Calculated properties

MgIn$_2$Se$_4$ (#166), nanosheet, 1 layer thick / PBEsol+D3 / valence band maximum below the vacuum level 5.27 eV
SnMoS$_2$Se$_2$ (#156), antimony replacing tin, 1 out of 4 / r²SCAN+rVV10 / electronic DOS in a window of about ±0.4 eV centered on the Fermi energy 0.208 states/eV per atom
CsO$_3$Cl (#31) / DFT (PBE) / cell parameter a 6.554 Å / b lattice parameter 4.709 Å / lattice parameter c 6.900 Å / mass per unit volume 3.374 g/cm³ / average nearest-neighbour interatomic distance 1.869 Å / minimum nearest-neighbour distance 1.510 Å [experiment: CsO3Cl (R3m): density 3.57 g/cm³]
Fe$_3$Co$_2$Ni (#164) / r²SCAN+rVV10 / electronic DOS in a window of about ±0.2 eV centered on the Fermi energy 1.120 states/eV per atom / spin polarization near the Fermi level -74.37 % / maximum spin magnetic moment on a single atom 3.116 Bohr magnetons